Computed values

InGaPAs (R3m), (11-20) surface, 8.3 Å film; revPBE; E_vac − E_CBM: 3.79 eV
(010)-oriented SnSiO4 surface (Cmmm), 13.0 Å film; PBE; E_vac − E_CBM: 5.86 eV